DFT results

Crystal	Symmetry	Case	Theory	Remark	Result
IrSi	Pnma	Pt-on-Ir substitution, rich limits set by the pure elements or spontaneous vacancies, ignoring other compounds	r2SCAN	not checked against measurements	dissolution energy of Pt from bulk Pt (Ir-rich) -0.28 eV; dissolution energy of Pt from bulk Pt (Si-rich) -1.75 eV
Ta₄N₅	I4/m	bound B–vacancy pair, with the vacancy on the N site,, the lowest of the inequivalent N sites, B next to 5 Ta, including the vacancy's formation, B taken from B2H6 with release of H2, removed N referred to the pure element	RPBE on rescaled r2SCAN geometries	not checked against measurements	solution energy E_sol excluding zero-point energy 1.71 eV; impurity solution energy after r2SCAN zero-point correction 1.42 eV
RhAl	Pm-3m	Pd on Rh's site	RPBE on r2SCAN geometries	not checked against measurements	solution energy of Pd relative to bulk Pd and bulk Rh 0.74 eV
Zn_i in a-SiOCN:H (11% H)	-	charge +2, Fermi level at mid-gap, mean over cells' lowest sites	DD-PBE0 on r2SCAN geometries	not checked against measurements; the glass is a bond-switching model	dissolution energy with respect to a free Zn atom 1.28 eV
MoSi₂	I4/mmm	Sb-on-Si substitution, rich limits set by the pure elements or spontaneous vacancies, ignoring other compounds	optB86b-vdW on r2SCAN geometries	not checked against measurements; may not be converged with the cell's size	dissolution energy of Sb from bulk Sb (Mo-rich) 1.46 eV; dissolution energy of Sb from bulk Sb (Si-rich) 2.15 eV
interstitial Ag in amorphous GeSe₂	-	charge -1, Fermi level at mid-gap, mean over cells' lowest sites	PBEsol on r2SCAN geometries	not checked against measurements; a learned potential made the glass; the guest binds to a flaw of the glass in some cells	dissolution energy relative to bulk Ag -0.01 eV; dissolution energy with respect to a free Ag atom -3.09 eV
Ti₂AlN	P6₃/mmc	Hf-on-Al substitution	RPBE on r2SCAN geometries	not checked against measurements	solution energy of Hf relative to bulk Hf and bulk Al 1.20 eV
W₂C	P3̄1m	bound N–vacancy pair, with the vacancy on the W site,, N next to 5 W and 2 C, including the vacancy's formation, N taken from NH3 with release of H2, removed W referred to the pure element	r2SCAN+rVV10 on rescaled r2SCAN geometries	not checked against measurements	solution energy E_sol excluding zero-point energy 2.37 eV; impurity solution energy after r2SCAN zero-point correction 1.95 eV
Ti₂N	P4₂/mnm	Fe-on-N substitution, rich limits set by the pure elements or spontaneous vacancies, ignoring other compounds	r2SCAN	not checked against measurements	dissolution energy of Fe from bulk Fe (Ti-rich) 2.37 eV; dissolution energy of Fe from bulk Fe (N-rich) 6.78 eV
NbB2	P6/mmm	Pd on B's site	PBEsol on r2SCAN geometries	not checked against measurements	solution energy of Pd relative to bulk Pd and bulk B 2.35 eV
VN	P-6m2	Zn on N's site, rich limits set by the pure elements or spontaneous vacancies, ignoring other compounds	r2SCAN	not checked against measurements; a structure wasn't relaxed in its final electronic state	dissolution energy of Zn from bulk Zn (V-rich) 6.67 eV; dissolution energy of Zn from bulk Zn (N-rich) 9.38 eV
TaSi2	P6222	C trapped at a vacancy of Ta, C next to 4 Si, including the vacancy's formation, C taken from CH4 with release of H2, removed Ta referred to the pure element	r2SCAN	not checked against measurements	solution energy E_sol excluding zero-point energy 7.15 eV; ZPE-corrected solution energy 6.58 eV
TiN	Fm3̄m	Cr-on-Ti substitution, rich limits set by the pure elements or spontaneous vacancies, ignoring other compounds	PBEsol on r2SCAN geometries	not checked against measurements	dissolution energy of Cr from bulk Cr (Ti-rich) 1.82 eV; dissolution energy of Cr from bulk Cr (N-rich) -0.72 eV
one excess Ni atom in hydrogenated a-Si with 10% H	-	charge 0, mean over cells' lowest sites	DD-PBE0 on r2SCAN geometries	not checked against measurements; a learned potential made the glass; the glass settled further in some cells	dissolution energy with respect to a free Ni atom -4.82 eV
ZrC	Fm3̄m	Pt-on-Zr substitution, rich limits set by the pure elements or spontaneous vacancies, ignoring other compounds	RPBE on r2SCAN geometries	not checked against measurements	dissolution energy of Pt from bulk Pt (Zr-rich) 3.92 eV; dissolution energy of Pt from bulk Pt (C-rich) 3.04 eV
NiSi	Pnma	interstitial I, most stable site, I taken from HI with release of H2	r2SCAN+rVV10 on rescaled r2SCAN geometries	not checked against measurements; the lowest interstitial has a host atom off its site, which may take a high barrier to reach; the small cell strains the interstitial, raising its energy	solution energy E_sol excluding zero-point energy 6.78 eV; impurity solution energy after r2SCAN zero-point correction 6.80 eV
MoC	P-6m2	Ga on Mo's site, rich limits set by the pure elements or spontaneous vacancies, ignoring other compounds	RPBE on r2SCAN geometries	not checked against measurements	dissolution energy of Ga from bulk Ga (Mo-rich) 4.11 eV; dissolution energy of Ga from bulk Ga (C-rich) 3.75 eV
interstitial Ir in amorphous ZrSiO₄	-	charge +1, Fermi level at mid-gap, mean over cells' lowest sites	PBEsol on r2SCAN geometries	not checked against measurements; a learned potential made the glass	dissolution energy relative to bulk Ir 2.80 eV; dissolution energy with respect to a free Ir atom -5.58 eV
Pd₂Si	P6̄2m	Na-on-Pd substitution, the lowest of the inequivalent sites	RPBE on r2SCAN geometries	not checked against measurements	solution energy of Na relative to bulk Na and bulk Pd 0.98 eV
Nb₂N	P3̄1m	interstitial Cd	r2SCAN	not checked against measurements	dissolution energy of Cd, referenced to bulk Cd 7.32 eV
MoP	P6̄m2	interstitial B, most stable site, B next to 3 P and 6 Mo, B taken from B2H6 with release of H2	r2SCAN+rVV10 on rescaled r2SCAN geometries	not checked against measurements	solution energy E_sol excluding zero-point energy 2.48 eV; impurity solution energy after r2SCAN zero-point correction 2.13 eV
Ag	Fm3̄m	interstitial Cl, most stable site, Cl next to 6 Ag, Cl taken from Cl2 gas	r2SCAN+rVV10 on rescaled r2SCAN geometries	not checked against measurements	solution energy E_sol excluding zero-point energy 2.03 eV; impurity solution energy after r2SCAN zero-point correction 2.06 eV
Hf	P63/mmc	Be on Hf's site	RPBE on r2SCAN geometries	not checked against measurements	dissolution energy of Be, referenced to bulk Be 0.91 eV
interstitial Sn in amorphous HfO₂	-	charge +2, Fermi level at mid-gap, mean over cells' lowest sites	r2SCAN+rVV10 on r2SCAN geometries	not checked against measurements; a learned potential made the glass; the glass settled further in some cells	dissolution energy relative to bulk Sn 0.36 eV; dissolution energy with respect to a free Sn atom -3.03 eV
Ti₅Si₃	P6₃/mcm	interstitial Br, most stable site, Br next to 6 Ti, Br taken from HBr with release of H2	r2SCAN	not checked against measurements	solution energy E_sol excluding zero-point energy 0.31 eV; ZPE-corrected solution energy 0.32 eV
NbSi2	P6222	C trapped at a vacancy of Si, C next to 3 Si, including the vacancy's formation, C taken from diamond, removed Si referred to the pure element	PBEsol on rescaled r2SCAN geometries	not checked against measurements	solution energy E_sol excluding zero-point energy 3.83 eV
an extra Ir atom in phosphosilicate glass with one P to eight Si	-	charge -1, Fermi level at mid-gap, mean over cells' lowest sites	DD-PBE0 on r2SCAN geometries	not checked against measurements; the glass is a bond-switching model	dissolution energy with respect to a free Ir atom -0.03 eV
TiAl	P4/mmm	interstitial Cl, most stable site, Cl next to 1 Al and 4 Ti, host Al displaced off the lattice sites, Cl taken from Cl2 gas	r2SCAN	not checked against measurements; run without spin, though r2SCAN would give the crystal moments	solution energy E_sol excluding zero-point energy 2.07 eV; ZPE-corrected solution energy 2.12 eV
interstitial Ni in amorphous Y₂Si₂O₇	-	charge +1, Fermi level at mid-gap, mean over cells' lowest sites	r2SCAN+rVV10 on r2SCAN geometries	not checked against measurements; a learned potential made the glass	dissolution energy relative to bulk Ni 1.31 eV; dissolution energy with respect to a free Ni atom -3.54 eV
W2N	I41/amd	interstitial Ni	RPBE on r2SCAN geometries	not checked against measurements; the host's order may not be its lowest; a lower, disordered structure isn't counted	dissolution energy of Ni, referenced to bulk Ni 2.89 eV
Ni2Al3	P-3m1	S trapped at a vacancy of Ni, S next to 7 Al, including the vacancy's formation, S taken from S2 gas, removed Ni referred to the pure element	RPBE on rescaled r2SCAN geometries	not checked against measurements	solution energy E_sol excluding zero-point energy 1.50 eV; impurity solution energy after r2SCAN zero-point correction 1.53 eV
Mo3Al	Pm-3n	Ta on Mo's site, rich limits set by the pure elements or spontaneous vacancies, ignoring other compounds	PBEsol on r2SCAN geometries	not checked against measurements	dissolution energy of Ta from bulk Ta (Mo-rich) -0.10 eV; dissolution energy of Ta from bulk Ta (Al-rich) -0.42 eV